With scalar-relativistic PBE0, we obtain for the isolated neutral Br–Zr diatomic system (lowest-lying state found, measured from the free-atom dissociation limit) (remark: not checked against measurements) an interaction energy (1.3 Å apart) of 53.43 eV, an interaction energy (1.4 Å apart) of 34.79 eV, an interaction energy (1.5 Å apart) of 21.85 eV, an interaction energy (1.6 Å apart) of 13.00 eV, an interaction energy (1.8 Å apart) of 2.819 eV and an interaction energy (2 Å apart) of -1.793 eV.

With scalar-relativistic Hartree-Fock, we obtain for the isolated neutral As–Tl diatomic system (lowest-lying state found, measured from the free-atom dissociation limit) (remark: not checked against measurements) an interaction energy (0.8 Å apart) of 594.1 eV, an interaction energy (0.9 Å apart) of 366.4 eV and an interaction energy (1 Å apart) of 227.3 eV.